DFT results

Crystal & Space group & Theory & Optical absorption per unit volume of a small spherical particle in water between 400 and 700 nm [μm²/μm³] & Optical absorption per unit volume of a small spherical particle in water between 700 and 1350 nm [μm²/μm³] \\
\hline
Zn₃Mo₃N & #227 & r²SCAN & 9.5 & 2.9 \\
Ni₂SmSb₂ & #129 & r²SCAN & 17 & 6.6 \\
Sn₂PtMg & #11 & r²SCAN & 12 & 3.9 \\
ZnCu₄Y₅ & #123 & r²SCAN & 26 & 7.8 \\
InNi₂Mg₈ & #12 & r²SCAN & 12 & 2.8 \\
Mo2AsP & Imm2 & r²SCAN & 12 & 5.7 \\
Pt₂DySi₂ & #139 & r²SCAN & 22 & 5.8 \\
Sr3Pd8Au & R-3m & r²SCAN & 19 & 5.3 \\
LaMgSn & P63/mmc & r²SCAN & 14 & 6.0 \\
SnScO₂ & #166 & r²SCAN & 53 & 0.81 \\
PtNb₁₄Ta & #65 & r²SCAN & 13 & 3.3 \\
InAgPtBa & #160 & r²SCAN & 31 & 6.9 \\
Sr2Rh5Sn4 & Fmmm & r²SCAN & 23 & 5.2 \\
Ta2RhPt6 & C2/m & r²SCAN & 9.3 & 3.1 \\
NiTaSe₃ & #40 & r2SCAN+rVV10 & 16 & 7.4 \\
Pt₃PdLaB & #191 & r²SCAN & 14 & 4.5 \\
Ga₂InSc₆ & #71 & r²SCAN & 22 & 4.8 \\
In₅PdLa & #123 & r²SCAN & 16 & 4.2 \\
PdIrY₂ & #123 & r²SCAN & 24 & 5.9 \\
IrYLa & #12 & r²SCAN & 16 & 7.4 \\
Ga₃ZnCu & #12 & r²SCAN & 6.6 & 1.8 \\
Mo2TeSeS2 & P3m1 & r2SCAN+rVV10 & 6.0 & 0.97 \\
Pd₁₂NbY₃ & #123 & r²SCAN & 8.8 & 3.1 \\
Rh₃NdSi₂ & #74 & r²SCAN & 16 & 4.5 \\
Ni₉ScSb₂ & #123 & r²SCAN & 17 & 3.4 \\
Pt₂MoTi & #123 & r²SCAN & 9.8 & 3.8 \\
Ga₅AgLa₆ & #71 & r²SCAN & 17 & 4.1 \\
RhCu2Sn4 & R-3m & r²SCAN & 11 & 4.4 \\
Sr4NiZn3 & Pmm2 & r²SCAN & 36 & 6.4 \\
Mg2Cu3Ge & P63/mmc & r²SCAN & 13 & 4.2 \\
BiRhNa & #129 & r²SCAN & 18 & 9.4 \\
Rh₂HoSi₂ & #139 & r²SCAN & 22 & 4.8 \\